PBE predicts that ordered Mg₀.₅Zn₀.₅SiO₃ in R3 has an a of 4.794 Å, a unit-cell edge length c of 13.87 Å, a ρ_calc of 4.366 g/cm^3, an average distance from each atom to its closest neighbor of 1.832 Å and an average nearest-neighbor distance around Si (CN = 6) of 1.813 Å.